First-principles data

Q: What does SevenNet-l3i5 (machine-learned potential) give for PdNi$_{2}$Cu$_{2}$In (P3m1)?
A: The single-crystal elastic constant C11 is 198.1 GPa, the single-crystal elastic constant C12 is 112.4 GPa, the single-crystal elastic constant C13 is 79.60 GPa, the single-crystal elastic constant C33 is 216.0 GPa and the single-crystal elastic constant C44 is 13.20 GPa.